Computed values

PBEsol run on SiO2: α-quartz with 1 B and 2 N added, and 1 O and 1 Si removed, structure d4c5d1 finished: energy from the start = -1.65 eV
PBEsol run on Si: the Si(001) surface with 1 N, 2 O and 2 H added, structure 1d4a07 finished: energy from the start = -3.62 eV
PBEsol energies in the five-frequency model run on Tl-doped Ag (dilute limit, +0.2 GPa, 370 °C) (remark: positive pressure is hydrostatic tension) finished: activation energy of the solute's diffusion = 1.62 eV
DFT-r2SCAN run on Al2NiFe in No. 225 finished: density = 5.91 g/cm³, cohesive energy = 4.57 eV/atom, states at Fermi level = 0.31 per eV per atom
r2SCAN+rVV10 run on FeBrCl in Pmm2 finished: density = 3.61 g/cm³, energy above competing phases = 69 meV/atom, cohesive energy = 3.43 eV/atom
DFT-r2SCAN run on Cd2PCl2 in No. 12, no spin finished: energy of formation = -0.89 eV per atom
DFT-r2SCAN run on AgYS2 in No. 1 finished: density = 4.90 g/cm³, energy above competing phases = 22 meV/atom, cohesive energy = 4.77 eV/atom
DFT-HSE06 run on ZnNa2S2 in No. 72 finished: computed least direct gap = 3.57 eV